Computed values

crystal, system, method, remark, "energy of the transition state less that on the clean surface, both relative to the gas [eV]"
the reaction CH3CH2OH* → CH3CHOH* + H* on Ru(0001) precovered with 1.9 chd per nm², "1.59 nm² cell, chd: 1,3-cyclohexadiene", rev-vdW-DF2, this method missed its lab check on clean surfaces' barriers; the clean surface's cell may differ in width, 0.25
HCOOH* → HCOO* + H* on acac-precovered Rh(211) (1.7 acac/nm²), "1.78 nm² cell, acac: acetylacetonate", RPBE//rev-vdW-DF2, the clean surface's cell may differ in width, -0.08